Simulation summary

PBEsol gives the CdHgS2(11-20) surface (P3m1, trigonal) (8.3 Å film) an ionization energy of 5.91 eV.

PBE+D3 gives the (110) facet of copper(II) selenide (CuSe) (F-43m, cubic) (9.6 Å film) (remark: doubtful: it includes the strain energy of another functional's geometry) an E_surf of 0.75 J m-2.

r2SCAN gives an oxygen-on-fluorine substitution in H4AsF (P63mc, hexagonal) (1 in 6) (remark: doubtful: it includes the strain energy of another functional's geometry) a ΔE_sub of 1.51 eV.

PBE gives C14 SrMg2 a DOS within ~0.4 eV of EF of 0.741 states/eV per atom.

PET-OMAD-S (machine-learned potential) gives Ti2CN (R-3m) a formation enthalpy of -1.48 eV atom⁻¹.

r²SCAN+rVV10 predicts that a two-dimensional structure of boron arsenide (BAs) (P63/mmc, hexagonal) (2 layers) has an electron affinity χ of 4.62 eV.

vdW-DF-cx predicts that zinc silicon nitride (ZnSiN2) (R3m, rhombohedral) has a calculated direct band gap of 0.683 eV.

PBE predicts that OsNi3B4 (Pm, monoclinic) has a mean atomic volume of 8.6 Å³ per atom.

PBEsol gives CdTa2O6 (C2/m) a formation enthalpy of -2.53 eV atom⁻¹.

r²SCAN+rVV10 gives Se substituting for C in Hf2TiCN2 (P3m1) (1 in 4) a DOS within ~0.4 eV of EF of 0.288 states/eV per atom.

r2SCAN gives a bromine-on-sulfur substitution in wurtzite zinc sulfide (P63mc, hexagonal) (1 in 18) a ΔE_sub of 2.51 eV.

PBEsol gives the CaCuP(11-20) surface (P63/mmc, hexagonal) (8.1 Å film) an electron affinity χ of 3.00 eV.

mBJ gives the neutral zirconium vacancy (site 2 of 2) in HfZr2TiO8 (Pm, monoclinic) (24-atom cell) a M_tot per cell of 4 μB and a max. atomic spin moment ms of 0.757 μB.

GFN1-xTB (tight binding) predicts that In4P3As (Amm2, orthorhombic) has a mean atomic volume of 26.9 Å³ per atom.

LDA predicts that Nb2WMo3S6Se6 (P-62m, hexagonal) (remark: doubtful) has a DOS within ~0.4 eV of EF of 0.325 states/eV per atom.

PBE+D3(BJ) gives a two-dimensional structure of Sb4Se3Te3 (Pm, monoclinic) (2 layers) a cleaving energy of 0.55 J m-2.